First-principles data

crystal	space group	system	method	remark	result
Fe$_3$Sn(10$\bar{1}$0) surface	P6$_3$/mmc, hexagonal	9.3 Å film	DFT-r2SCAN	doubtful: it includes the strain energy of another functional's geometry	surface energy 1.12 J/m²
Mg14InBi	P-6m2	Ca substituting for Mg (next to 1 Bi, 1 In and 10 Mg), 1 in 42	DFT-PBEsol	-	density of states within about 0.4 eV of the Fermi level 0.428 states/eV per atom
CaPtH4	Immm	-	DFT-PBEsol	without LO-TO splitting	highest zone-center phonon frequency 2107 cm⁻¹
CHf$_5$N$_4$(100) surface	C2/m, monoclinic	18.5 Å film	DFT-r2SCAN	-	density of states within about 0.2 eV of the Fermi level 0.266 states/eV per atom
AgCu$_3$Sb$_4$Sr$_2$	P$\bar{4}$m2, tetragonal	v$_{\mathrm{Cu}}^{×}$ center (5-fold site), 30-atom cell	DFT-HSE06	-	density of states within about 0.4 eV of the Fermi level 0.303 states/eV per atom
ordered Mg$_{0.4}$Cd$_{0.6}$Se$_{0.4}$Te$_{0.6}$(010) surface	Cm, monoclinic	6.7 Å film	DFT-PBEsol	-	electron affinity 3.67 eV
CaAs2	Pnma	(001) surface, 5.2 Å film	SevenNet-0 (machine-learned potential)	-	surface energy 0.54 J/m²
Pb3CdS2Se2	R-3m	-	PET-OMat-S (machine-learned potential)	-	shear modulus (Hill average) 16.86 GPa; Young's modulus (Hill average) 45.64 GPa; elastic constant C11 67.88 GPa; elastic constant C12 44.74 GPa; elastic constant C13 41.12 GPa; elastic constant C33 79.23 GPa
Ba$_3$O$_3$Sr	R3m, rhombohedral	-	N12	-	volume 29.7 Å³ per atom
wurtzite InAs	P63mc	Se substituting for In, 1 in 18	DFT-PBEsol	doubtful: the moment doesn't fit the electron count, so bands are partly filled on this k-mesh	net spin moment of the cell 0.749 μB; largest spin moment on one atom 0.168 μB
Mg$_2$Pd$_3$Zn(110) surface	P4/mmm, tetragonal	4.2 Å film	DFT-HSE06	-	computed band gap 0.00 eV
AsBi$_3$Mg$_4$Rb$_4$	I4mm, tetragonal	-	PET-OMat-S (machine-learned potential)	-	formation energy -0.49 eV per atom